* scheelite-type dysprosium niobate, element: O, hole: whole: r²SCAN, with a whole hole O K-edge energy at the first inflection point (full core hole) 531.4 eV, full-core-hole first-peak position in O 1s XAS 531.8 eV, full-core-hole (FCH) O 1s photoabsorption cross section at the lowest-energy peak 0.889 Mb, O K-edge XANES main peak position with a full core hole 533.9 eV
* AuIn<sub>3</sub>O<sub>6</sub> in P-1, element: O, hole: whole: r²SCAN, with a whole hole O K-edge energy at the first inflection point (full core hole) 529.8 eV, full-core-hole first-peak position in O 1s XAS 530.4 eV, full-core-hole (FCH) O 1s photoabsorption cross section at the lowest-energy peak 0.542 Mb, O K-edge XANES main peak position with a full core hole 533.5 eV
* calcite-type aluminum orthoborate in R-3c, element: O, hole: whole: r²SCAN, with a whole hole O K-edge energy at the first inflection point (full core hole) 535.3 eV, full-core-hole first-peak position in O 1s XAS 535.7 eV, full-core-hole (FCH) O 1s photoabsorption cross section at the lowest-energy peak 0.595 Mb, O K-edge XANES main peak position with a full core hole 542.3 eV
* SnW<sub>2</sub>O<sub>8</sub> in C2/c, element: O, hole: whole: r²SCAN, with a whole hole O K-edge energy at the first inflection point (full core hole) 530.6 eV, full-core-hole first-peak position in O 1s XAS 531.6 eV, full-core-hole (FCH) O 1s photoabsorption cross section at the lowest-energy peak 0.913 Mb, O K-edge XANES main peak position with a full core hole 531.6 eV
* Dy3BiO3 in C2/m, element: O, hole: whole: r²SCAN, with a whole hole O K-edge energy at the first inflection point (full core hole) 531.7 eV, full-core-hole first-peak position in O 1s XAS 532.3 eV, full-core-hole (FCH) O 1s photoabsorption cross section at the lowest-energy peak 1.018 Mb, O K-edge XANES main peak position with a full core hole 532.3 eV